Simulation summary

NiCu2Zn [P4/mmm]; DFT (r2SCAN); phonon energy below which half of the resistivity at 77 K lies 16 meV
La5AsTe4 [I4/mmm, No. 139]; PBEsol + spin-orbit coupling; phonon energy below which half of the resistivity at 77 K lies 10 meV
Sr2NiCuSb2 [P-6m2, No. 187]; DFT (r2SCAN); phonon energy below which half of the resistivity at 77 K lies 13 meV
BaPdPtSb2 [I4/mmm]; DFT (r2SCAN); phonon energy below which half of the resistivity at 77 K lies 8.9 meV
LaAu2 [P6/mmm, No. 191]; DFT (r2SCAN); phonon energy below which half of the resistivity at 77 K lies 5.3 meV
AgAuZn2 [Fm-3m]; DFT (r2SCAN); phonon energy below which half of the resistivity at 77 K lies 6.6 meV
Ti3N [P6322, No. 182]; DFT (r2SCAN); phonon energy below which half of the resistivity at 77 K lies 17 meV
Ca2CoAl4Ge2 [I4/mmm, No. 139]; DFT (r2SCAN); phonon energy below which half of the resistivity at 77 K lies 18 meV